DFT results

1. reaction Ti(cyclo[CCHCHCHCHCH])(C6H6)* → Ti(C6H6)* + cyclo[CCHCHCHCHCH]* on Al-terminated γ-TiAl(110): r2SCAN+rVV10//rev-vdW-DF2 (remark: this method puts whole depositions too far uphill; the energy of spin polarization is rev-vdW-DF2's; the slab's lower magnetic state isn't used) ΔE$_{rxn}$ (species adsorbed separately) -0.13 eV
2. aqueous half-reaction [MoOF3(OH)2]²⁻ + H⁺ + e⁻ ⇌ [MoF3(OH)3]²⁻: r2SCAN-D4/SMD//B3LYP-D4 with 12 explicit outer waters (remark: the method's mean absolute error on like measurements is 0.30 V; a species may have a lower form) standard reduction potential vs. SHE -0.53 V
3. the gas-phase reaction BiH2(NH2) → BiH + NH3: transition-state theory on PBE0-D3(BJ) (remark: not checked against measurements; the products need a change of spin) common logarithm of the unimolecular rate coefficient in the high-pressure limit (s⁻¹), 200 °C -3.1, common logarithm of the unimolecular rate coefficient in the high-pressure limit (s⁻¹), 300 °C -0.2, common logarithm of the unimolecular rate coefficient in the high-pressure limit (s⁻¹), 400 °C 1.8
4. InGaZnO$_{4}$ (amorphous, quench rate = 3 K/ps), O atom (bonded to 2 In and 1 Ga at 1.87 to 2.19 Å), defect-free, quenched sample 5: r2SCAN with semicore states (remark: such values missed their lab check; a learned potential made the glass) oxygen-17 quadrupolar coupling C_Q 5.69 MHz
5. wurtzite GaN with Zr on 18.8% of the cation sites and compensating vacancies on 6.25% of the cation sites, stress-free, one quasi-random Ga36Zr9N48 cell: PBEsol (remark: not checked against measurements) static dielectric tensor component ε$_{11}$ = ε$_{22}$ at constant strain (3 ∥ c) 12.18, low-frequency dielectric constant for E ∥ c, clamped cell 19.50
6. CF$_{2}$ on clean Ir(111), coverage 0.98 per nm², intact: r2SCAN+rVV10 energy cost of deforming the surface to its adsorbed geometry 0.24 eV, adsorbate preparation energy 0.11 eV, interaction energy (E$_{int}$) of the distorted fragments, adsorbate and surface -3.31 eV, dispersion component of the adsorption energy from the nonlocal correlation functional -0.25 eV, zero-point vibrational energy difference upon adsorption 0.07 eV, highest normal-mode wavenumber of the adsorbate in the harmonic approximation 1042 cm-1
7. entrance-channel complex of the gas-phase Pt(CH$_{2}$CHCH$_{2}$)$_{2}$ + HCOOH → Pt(CH$_{2}$CHCH$_{2}$)(HCOO) + CH$_{3}$CHCH$_{2}$ protolysis, singlet: ωB97X-D3(BJ) scissile Pt–C bond distance 2.12 angstrom, MBO of the Pt–C bond that breaks in the reaction 1.77, scissile H–O bond distance 0.99 angstrom, MBO of the H–O bond that breaks in the reaction 0.86, Pt–O distance (bond formed in the reaction) 3.35 angstrom, Pt-O Mayer bond order (bond formed by the reaction) 0.00
8. Ni-terminated δ-Ni2Si(001) with a flat, clean surface, cut with its top layer 0.64 Å above the next (Si) layer, primitive surface cell: r2SCAN + Boltzmann transport (remark: this method missed its lab check on pure metals) drift-momentum loss fraction 1 − p on electron scattering (specular = 0) 0.178, thickness-normalized surface resistivity contribution, Δρ·t per surface, thick film, current-direction average 3.24 μΩ cm nm, surface-scattering contribution to the resistivity–thickness product per surface, thick-film limit, current along [010] 3.82 μΩ cm nm, surface-scattering contribution to the resistivity–thickness product per surface, thick-film limit, current along [100] 2.65 μΩ cm nm, drift-momentum loss fraction 1 − p on electron scattering, as calculated before relaxation (specular = 0) 0.166, (ρ$_{film}$ − ρ$_{0}$)·t/2 for a thick film with two identical, totally diffuse surfaces 18.21 μΩ cm nm
9. α-cristobalite SiO2(101) with 4.9 single silanols per nm², C atom (in C12H15HfO; bonded to 3 C and Hf; one of 2 alike) of the adsorbed product of the step O-Hf(MeCp)2(OMe)* + H2O → O-Hf(MeCp)2(OH)* + MeOH (earlier: Hf(MeCp)2Me(OMe) binds at O-H and loses Me as CH4), coverage 0.61 per nm²: r2SCAN ΔSCF on r2SCAN+rVV10 geometries (remark: its lab check passed, but had no case like this; the product may have lower forms) C 1s XPS peak position on a binding-energy scale zeroed at the adsorbate-free surface's vacuum level and calibrated with one measured line 290.50 eV
10. gas-phase dissociation ZnEt(OEt)⁺ → ZnEt + OEt⁺ (rearranged): ωB97M-V//ωB97X-D3(BJ) (remark: not checked against measurements) dissociation energy D_0 1.11 eV
11. formation of Mo(NH$_{2}$)F$_{2}$* and HF* from Mo(NH$_{2}$)F$_{3}$* and H* on the (001) facet of β-Mo$_{2}$N terminated by both molybdenum and nitrogen: harmonic transition-state theory on rev-vdW-DF2 (remark: this method missed its lab check on barriers) log₁₀(k$_{1}$/s⁻¹), forward step, per site with θ = 1 for each adsorbed reactant, T = 200 °C -8.7, log₁₀(k$_{1}$/s⁻¹), forward step, per site with θ = 1 for each adsorbed reactant, T = 300 °C -4.7, log₁₀(k$_{1}$/s⁻¹), forward step, per site with θ = 1 for each adsorbed reactant, T = 400 °C -2.0, log₁₀(k_−1/s⁻¹), reverse step, per site with θ = 1 for each reacting adsorbate, T = 300 °C 10.3
12. 2H-WS$_{2}$ (space group P63/mmc) doped with 2.3×10²¹ cm⁻³ phosphorus occupying 6.25% of the sulfur sites, bulk layered crystal, periodic array of neutral dopants, at the undoped r2SCAN+rVV10 lattice, no spin-orbit coupling: r2SCAN on r2SCAN+rVV10 geometries (remark: not checked against measurements) free-hole-to-acceptor ratio p/N$_{A}$ 1
13. Hf(NMe2)4 adsorbed on TiN(111), with a full layer of NH in the places of the next N, coverage 0.68 per nm², intact: r2SCAN+rVV10 (remark: not checked against measurements; an idealized termination) E$_{ads}$ (negative for stable adsorption) -0.87 eV
14. polar orthorhombic (Pca21) HfO2 with Mg on 3.12% of the cation sites and compensating vacancies on 1.56% of the O sites, (001) film at -3% biaxial strain, one quasi-random Hf31MgO63 cell, uniform polarization reversal with oxygen crossing the cation planes, through Pbcm: HSE06 on r2SCAN+rVV10 geometries calculated energy gap (at the transition state) 5.55 eV
15. ion-pair production in the gas phase (e + GeO(OH)$_{2}$ → GeO(OH)⁺ + OH⁻ + e): ωB97M-V//ωB97X-D3(BJ) (remark: not checked against measurements) thermochemical onset at 0 K 11.51 eV
16. metallic rhodium (Fm$\bar{3}$m), substitutional Y (Y$_{Rh}$): LAK + defect scattering theory residual resistivity per atomic percent in the dilute limit 3.13 μΩ cm per at.%
17. monoclinic P21/c ZrO$_{2}$ with 3.12% cation-site Sr doping and 1.56% of O sites vacant for charge compensation, clamped to the polar phase's (001) plane at -2% biaxial strain, in its own lowest orientation, one quasi-random Zr31SrO63 cell: HSE06 on r2SCAN+rVV10 geometries (remark: not checked against measurements) energy referenced to the polar Pca21 film -35.1 meV per formula unit
18. CH2CHOH adsorbed on Ru(0001): detailed balance with unit sticking on optB88-vdW//rev-vdW-DF2 (remark: the same calculation in rev-vdW-DF2 missed its lab check on binding energies) log10(k$_{d}$/s⁻¹) for desorption at 200 °C 3.0, log10(k$_{d}$/s⁻¹) for desorption at 300 °C 5.6, log10(k$_{d}$/s⁻¹) for desorption at 400 °C 7.4
19. reaction Ta(HCl)N* → TaN* + HCl* on N-terminated ε-TaN(10-11): rev-vdW-DF2 (remark: this method missed its lab check; freeing the products takes more than this barrier; only an estimate, as no saddle converged; a reactant or product has no intact minimum) transition-state energy relative to the adsorbed reactant 0.10 eV
20. F on O's site in a stack of orthorhombic Hf0.5Zr0.5O2 between TiN(111) electrodes with 5.6 more O per nm², 2.0 Å from the electrode's outer plane at interface 1, at a site bonded to 2 Hf + 3 Ti, 6.3×10¹³ per cm²: HSE06 (remark: one site in one model; the defect moves or rebonds away from this site; run without spin; not checked against measurements) defect formation energy, E$_{F}$ set by the metal electrode, μ from the total energies of the F$_{2}$ and O$_{2}$ molecules 1.32 eV
21. polar o-phase (Pca21) HfO$_{2}$ (010) film with 6 layers of metal ions and vacuum on both sides, polar axis c, bare: one-shot HSE06 on r2SCAN+rVV10 orbitals and geometries (remark: not checked against measurements; the k-mesh can miss a band edge) electron affinity (EA) based on the bulk conduction band edge, averaged over the top and bottom surfaces 2.33 eV
22. gallium(III) nitride, interstitial O (O$_{i}$), charge +1, 1 unpaired electron, no free-carrier scattering, averaged over directions: PBEsol (partly with r2SCAN force constants) + T-matrix and Boltzmann transport (remark: the same calculation in r2SCAN missed its lab check on dopants that give free carriers; the defect's scattering is probably a little low; leaves out scattering by the defect's spin or reorientation; from a small supercell, whose images affect the defect strongly) phonon thermal conductivity at 300 K and a defect density of 1 × 10¹⁷ cm⁻³ 224 W/mK, lattice thermal conductivity at 300 K for a defect concentration of 1 × 10¹⁸ cm⁻³ 221 W/mK, phonon thermal conductivity at 300 K and a defect density of 1 × 10¹⁹ cm⁻³ 199 W/mK, lattice contribution to the thermal conductivity at 300 K with 1 × 10²⁰ defects per cm³ 121 W/mK, κ$_{ph}$ (T = 300 K, n$_{def}$ = 1 × 10²¹ cm⁻³) 48.6 W/mK
23. reaction NbO(OH)3(g) + e⁻ → NbO(OH)2⁻(g) + OH(g): r2SCAN-D4//ωB97X-D3(BJ) (remark: not checked against measurements) thermochemical onset at 0 K 4.30 eV
24. interstitial carbon impurity at the Σ5 (310)[001] symmetric tilt grain boundary of CsCl-type RhAl, one solute atom per 0.84 nm²: r2SCAN (remark: not checked against measurements) Rice-Wang ΔW$_{sep}$ per solute, most favorable free-surface site on either side of the fracture (< 0 embrittling) -0.40 eV, change in work of separation per unit area (solute at its most stable site on either fracture surface) -0.08 J m-2, free surface segregation energy E$_{seg}$ (bulk RhAl interstitial reference, solute in its lowest-energy site on either fracture surface, exothermic negative) -3.37 eV
25. SnO2 (P42/mnm) with Ta on 6.25% of the Sn sites (1.7×10²¹ cm⁻³), periodic array of neutral dopants, at the undoped r2SCAN lattice, no spin-orbit coupling: HSE06 on r2SCAN geometries (remark: this method missed its lab check) calculated E$_{g}$(charged) − E$_{g}$(neutral) for the undoped host with as many extra electrons in jellium -0.156 eV, shift of the absorption edge to higher energy in the dopant-free host with the same number of extra electrons in jellium 1.752 eV, optical effective mass of the undoped host with the same number of electrons added in a jellium background 0.418 m₀, bare plasma frequency ω$_{p}$ of the dopant-free host with equally many electrons in jellium 2.38 eV
26. Pd1 Si1 Sr1 (P2$_{1}$3), r2SCAN structure: LAK + Boltzmann transport with a constant mean free path (remark: not checked against measurements) transverse orbital magnetoresistance ratio averaged over three axes for field times mean free path of 100 T nm 0.85 %, transverse orbital magnetoresistance ratio averaged over three axes for field times mean free path of 1000 T nm 44 %, orbital Δρ/ρ (B ∥ I, three-axis average, Bℓ = 100 T nm) 0.32 %, orbital Δρ/ρ (B ∥ I, three-axis average, Bℓ = 1000 T nm) 8.8 %
27. silicon dangling bond with three carbon back bonds near the interface between SiO$_{2}$ and the polar surfaces of 4H-SiC, 0.8 Å into the 4H-SiC from interface 1, the Si face, (0001), of 4H-SiC against SiO2, total charge +1, reaction: Si-H + H on an anion → bare Si + H2: r2SCAN (remark: one path at one site in one model; the H2 is bound to the site; the same calculation in HSE06 missed its lab check) energy of the initial state relative to the neutral dangling bond alone, H2 in the gas and a hole at the valence edge of 4H-SiC -1.46 eV, energy of the transition state relative to the neutral dangling bond alone, H2 in the gas and a hole at the valence edge of 4H-SiC -0.66 eV, energy of the final state relative to the neutral dangling bond alone, H2 in the gas and a hole at the valence edge of 4H-SiC -0.95 eV
28. splitting of Si(OCH$_{3}$)$_{2}$(CH$_{2}$CH$_{2}$CH$_{3}$)-OCH$_{3}$ at its Si-O bond by OH⁻ dissolved in water, 3 further explicit waters, etchant at 1 mol/L, associative path: ωB97M-V/C-PCM//B3LYP-D4 (remark: this method missed its lab check) G(reactant complex) − G(separated reactants) at 25 °C 40.5 kJ/mol, Gibbs free energy of the first transition state (Si-O bond formation) relative to the separated reactants at 25 °C 82.1 kJ/mol, relative Gibbs energy of the intermediate adduct (25 °C, separated reactants taken as zero) 36.0 kJ/mol, ΔG(TS2, Si–O cleavage + H transfer) vs. separated reactants at 25 °C 60.3 kJ/mol, ΔG of the product complex vs. separated reactants (25 °C) -3.3 kJ/mol
29. Al-site Mn at the [001] symmetric tilt Σ5 (310) boundary in the L1₂ intermetallic Al$_{3}$Sc, one solute atom per 1.06 nm²: r2SCAN (remark: not checked against measurements) Rice-Wang ΔW$_{sep}$ per solute, most favorable free-surface site on either side of the fracture (< 0 embrittling) 0.73 eV, change in work of separation per unit area (solute at its most stable site on either fracture surface) 0.11 J m-2, E$_{seg}$^FS (substitutional in bulk Al$_{3}$Sc → lowest-energy site on either fracture surface, negative = bound) -0.39 eV
30. defect complex of an oxygen vacancy and an added sulfur atom near the a-SiO$_{2}$/a-InGaZnO$_{4}$ heterointerface (model 2), 1.7 Å into the amorphous SiO2 from interface 1: r2SCAN (remark: one site in one model; includes a wider rearrangement of the stack; not checked against measurements) S binding energy at fixed charge state q = +2 (free-atom reference, positive = bound) 3.85 eV, energy gain on capture of a free S atom (positive if bound), Fermi level at the a-InGaZnO$_{4}$ valence band maximum 3.85 eV, energy released on binding a free S atom, with the Fermi level at mid-gap of amorphous InGaZnO$_{4}$ 4.21 eV
31. the gas-phase dissociation F2 → F + F, parent molecule: fluorine: CCSD(T)//ωB97X-D3(BJ) (remark: not checked against measurements) BDE at 0 K 1.52 eV
32. the aqueous conversion of [In(C6H4O2)(OH)(H2O)3] (octahedral, singlet, ligand bound by 2 phenolic O) to [In(C6H4O2)(OH)(H2O)4] (pentagonal bipyramidal, singlet, ligand bound by 2 phenolic O), balanced by liquid water; ligand, in any protonation state: catecholate: PBE0-D3(BJ)/SMD//B3LYP-D4 with no outer waters (remark: not checked against measurements) standard Gibbs free energy change at 25 °C 25.9 kJ/mol